DFT results

[HSE06+D3] Pb7BeTi12O32 (space group Cm): calculated band-gap energy (incl. SOC) = 2.83 eV, calculated density = 6.16 g/cc, decomposition energy ΔE_d (compound minus competing phases) = 66 meV atom⁻¹
[DFT (r2SCAN)] TaVO4 (space group I41md): surface energy weighted by Wulff facet area fractions = 1.18 J/m2, flatness of the Wulff construction = 1